Calculated properties

With HSE06 ΔSCF on r²SCAN geometries, we obtain for an In atom (with a share of the trapped electrons; neighbours O at 2.03, 2.17 and 2.18 Å; nearest metal In at 3.10 Å; 1.5 Å from the defect) at an O vacancy (charge 0; the missing O was bonded to 4 In; nearest metals In at 1.5 Å, In at 2.2 Å, In at 2.2 Å, In at 2.5 Å and In at 3.7 Å) in amorphous In-Ga oxide (In:Ga = 3:1) (remark: not checked against measurements; a learned potential made the glass) a core-level In 3d binding-energy shift (relative to its element's mean in the defect-free film) of 0.02 eV.

Calculations on an In atom (neighbours O at 2.12, 2.13, 2.14, 2.18 and 2.22 Å; nearest metal Ga at 3.15 Å; 2.54 Å from the defect) at interstitial H (charge +1; as a hydroxyl; nearest metals In at 2.5 Å, Zn at 2.5 Å, In at 2.6 Å, In at 2.8 Å and In at 3.0 Å) in amorphous In-Ga-Zn oxide (In:Ga:Zn = 4:1:1) with HSE06 ΔSCF on r²SCAN geometries (remark: not checked against measurements; a learned potential made the glass; without the cell's charged background, about 0.2 eV higher per unit of positive charge) yield a core-level In 3d binding-energy shift (relative to its element's mean in the defect-free film) of 0.79 eV.

Calculations on an In atom (neighbours O at 2.14, 2.14, 2.22, 2.22 and 2.53 Å; H at 1.91 Å; nearest metal Ga at 3.00 Å; 1.91 Å from the defect) at an O vacancy holding two H (charge 0; as two H on metals; the missing O was bonded to 2 In and 1 Ga; nearest metals Ga at 2.0 Å, In at 2.0 Å, In at 2.2 Å, Ga at 3.2 Å and Ga at 3.4 Å) in amorphous In-Ga-Zn-O (In:Ga:Zn = 3:2:1) with LAK ΔSCF on r²SCAN geometries (remark: not checked against measurements; a learned potential made the glass) yield a core-level In 3d binding-energy shift (relative to its element's mean in the defect-free film) of 0.18 eV.

With HSE06 ΔSCF on r²SCAN geometries, we obtain for C on P's site next to a vacancy of P in zinc-blende InP (F-43m) (charge +2, atom: In with 1 C at 2.17 Å, 2 P at 2.55 Å and 1 In at 3.38 Å, 2.2 Å from the defect) (remark: such values missed their lab check, which had only other elements; one k-point can split like atoms by about 0.3 eV) a core-level In 3d binding-energy shift (relative to the perfect crystal) of 0.77 eV.

Calculations on an In atom (with a share of the trapped electrons; neighbours O at 2.11, 2.12, 2.18 and 2.28 Å; nearest metal Zn at 3.07 Å; 2.79 Å from the defect) at interstitial H (charge -1; as a hydroxyl; nearest metals Zn at 2.4 Å, Zn at 2.7 Å, Zn at 2.7 Å, In at 2.8 Å and In at 2.9 Å) in amorphous In-Zn oxide (In:Zn = 2:1) with r²SCAN ΔSCF (remark: not checked against measurements; a learned potential made the glass; it may ionize in a larger cell; metals trap two of the electrons, and in HSE06 such forms are almost never as stable as charge +1; includes a lasting rearrangement of the glass; without the cell's charged background, about 0.2 eV higher per unit of positive charge) yield a core-level In 3d binding-energy shift (relative to its element's mean in the defect-free film) of -0.28 eV.

Calculations on an In atom (neighbours O at 2.11, 2.11, 2.17 and 2.22 Å; H at 1.77 Å; nearest metal Zn at 3.18 Å; 1.77 Å from the defect) at an O vacancy holding one H (charge -1; as H on metal; the missing O was bonded to 3 In; nearest metals In at 1.9 Å, In at 2.0 Å, In at 3.4 Å, In at 3.5 Å and Zn at 3.5 Å) in indium zinc oxide (amorphous, 5 In per 1 Zn) with LAK ΔSCF on r²SCAN geometries (remark: not checked against measurements; a learned potential made the glass; it may ionize in a larger cell; metals trap two of the electrons, and in HSE06 such forms are almost never as stable as charge +1; without the cell's charged background, about 0.2 eV higher per unit of positive charge) yield a core-level In 3d binding-energy shift (relative to its element's mean in the defect-free film) of 0.11 eV.